| Compound | Space group | System | Theory | Remark | Hf-177 isotropic HFCC [MHz] | Axial part (A∥ − A_iso)/2 of the ¹⁷⁷Hf hyperfine tensor [MHz] |
|---|---|---|---|---|---|---|
| monoclinic HfO2 | P21/c | technetium-for-hafnium substitution, charge -1, spin 1, about C1 symmetry, nucleus: Hf with 7 O at 2.04 to 2.24 Å, 3.33 Å from the atom with the most spin | HSE06 | hardly checked against measurements for such a metal; the isotropic part lacks core polarization | 5.71 | 0.32 |